{"formula": "GeSiW", "sg": "Cmmm", "case": "(100) face, 9.2-Å-thick slab", "xc": "r2SCAN", "remark": "doubtful: it includes the strain energy of another functional's geometry", "surface formation energy [J/m²]": 2.04}
{"formula": "S2Se", "sg": "C2", "xc": "HSE06", "theoretical bandgap energy [eV]": 2.19}
{"formula": "Mg3Se4Zn", "sg": "R-3m", "case": "(11-20) face, 7.6-Å-thick slab", "xc": "PBEsol", "electron affinity (EA) [eV]": 3.90}
{"formula": "Al2GaN3", "sg": "P3m1", "case": "neutral missing nitrogen atom (site 1 of 6), 48 atoms/cell", "xc": "PBE", "average displacement of first-nearest-neighbor atoms away from the defect site [Å]": -0.062, "largest displacement of a host atom [Å]": 0.090}
{"formula": "AlInPSb", "sg": "Pm", "xc": "PET-MAD-S 1.6 (machine-learned potential)", "G_VRH [GPa]": 28.12, "E_Hill [GPa]": 72.51, "maximum phonon frequency at Γ (simulation cell) [cm⁻¹]": 368.7, "Poisson's ratio νH in the Hill approximation": 0.289, "empirically estimated Vickers hardness [GPa]": 4.246, "vL (polycrystal) [km/s]": 4.599}
{"formula": "GeO4Sn", "sg": "P2_1/c", "xc": "rigid-ion Morse (force field)", "average volume per atom [Å³ per atom]": 10.0}
{"formula": "gamma-HZr", "case": "(101) face, 10.9-Å-thick slab", "xc": "PET-MAD-S 1.6 (machine-learned potential)", "surface formation energy [J/m²]": 1.57}
{"formula": "In", "case": "(001)-oriented slab, approx. thickness 13 Å, Mo instead of the outermost In", "xc": "PBE", "average nearest-neighbour interatomic distance [Å]": 2.805, "thickness between the outermost atoms [Å]": 9.305, "distance from a substituent to the closest unsubstituted atom of the slab [Å]": 2.715}
{"formula": "Al2As3In2P", "sg": "Cm", "case": "(010) face, 8.2-Å-thick slab", "xc": "PBEsol+D3", "remark": "doubtful: it includes the strain energy of another functional's geometry", "surface formation energy [J/m²]": 0.82}
{"formula": "Al3AsGaP3", "sg": "R3m", "case": "(11-20) face, 9.7-Å-thick slab", "xc": "HSE06", "theoretical direct gap Eg,dir [eV]": 1.923}
{"formula": "TaTe4Zr", "sg": "P2/m", "xc": "vdW-DF-cx", "average volume per atom [Å³ per atom]": 28.0}
{"formula": "S3Se5Sn4", "sg": "Cm", "xc": "rVV10", "theoretical bandgap energy [eV]": 0.68}